Calculated properties

| Crystal | Symmetry | Case | Functional | Remark | Co–C distance to the 4 nearest C neighbors [Å] |
|---|---|---|---|---|---|
| 3C-SiC | F-43m | Co on Si's site, neutral, 1 unpaired electron | PBEsol | rough, as its spin state depends on the k-points | 1.90 |